DFT results

We ran DFT (r2SCAN) on aluminum at the tin position (Al_Sn) in tetragonal Cd2SnS2Se (I4mm) (1 in every 5 substituted) (remark: doubtful: this method may have relaxed the cell to another structure than the given one) and found that its substitution energy is -1.6 eV.

We ran PET-MAD-S 1.6 (machine-learned potential) on antimony at the germanium position (Sb_Ge) in triclinic GeSi5 (P-1) (1 in every 4 substituted) and found that its substitution energy is 0.7 eV.

We ran DFT (PBE) on sulfur at the nitrogen position (S_N) in willemite-II silicon nitride (1 in every 16 substituted) and found that its substitution energy is 5.1 eV.

We ran DFT (PBEsol) on antimony at the lead position (Sb_Pb) in orthorhombic Au2PbP2 (Cmcm) (1 in every 6 substituted) and found that its substitution energy is 0.0 eV.

We ran r2SCAN+rVV10 on arsenic at the tellurium position (As_Te) (next to 6 Ge) in trigonal Sc2Ge2Te5 (P-3m1) (1 in every 20 substituted) and found that its substitution energy is 0.5 eV.

We ran DFT (r2SCAN) on sulfur at the nitrogen position (S_N) (next to 6 Zr) in rhombohedral Hf2Zr2CN3 (R3m) (1 in every 12 substituted) (remark: doubtful) and found that its substitution energy is 1.8 eV.

When bromine at the sulfur position (Br_S) (site 4 of 5) in trigonal Zn6S5Se (P3m1) (1 in every 15 substituted) is calculated with PET-MAD-S 1.6 (machine-learned potential), the substitution energy is 1.0 eV.

When O substituting for N in TaMoN2 (P-3m1) (1 in 18) is calculated with DFT (LDA) (remark: doubtful: it includes the strain energy of another functional's geometry), the substitution energy is -0.7 eV.

We ran PET-MAD-S 1.6 (machine-learned potential) on lead at the antimony position (Pb_Sb) in anti-Th3P4-type La4Sb3 (1 in every 12 substituted) and found that its substitution energy is 1.1 eV.

When tellurium at the arsenic position (Te_As) in orthorhombic SrAuAs (Cmcm) (biaxially strained by +3% in the ordered crystal's own (10-10) plane, 1 out of 8) is calculated with PBEsol+D3(BJ) (remark: doubtful: it includes the strain energy of another functional's geometry), the substitution energy is 0.1 eV.

When germanium at the nitrogen position (Ge_N) in rhombohedral Al3NO3 (R-3m) (1 in every 4 substituted) is calculated with MACE-MPA-0+D3(BJ) (machine-learned potential), the substitution energy is 9.7 eV.

We ran DFT (PBEsol) on indium at the aluminum position (In_Al) in rhombohedral scandium aluminate (R32) (1 in every 8 substituted) (remark: doubtful) and found that its substitution energy is 3.7 eV.

When Sn substituting for Li (site 1 of 2) in Li3Mg3Ag2 (Amm2) (1 in 12) is calculated with PET-OMat-S (machine-learned potential), the substitution energy is -0.5 eV.

When sulfur at the nitrogen position (S_N) (site 1 of 5) in rhombohedral YSc3AlN5 (R3m) (1 in every 15 substituted) is calculated with DFT (PBE) (remark: doubtful), the substitution energy is 1.0 eV.

We ran revPBE+D3(BJ) on bismuth at the tin position (Bi_Sn) in cubic SnSi3C4 (P-43m) (1 in every 8 substituted) (remark: doubtful: it includes the strain energy of another functional's geometry) and found that its substitution energy is 2.9 eV.

We ran vdW-DF2 on rubidium at the barium position (Rb_Ba) in tetragonal Ba2LaCu3O6 (P4/mmm) (1 in every 4 substituted) and found that its substitution energy is 3.6 eV.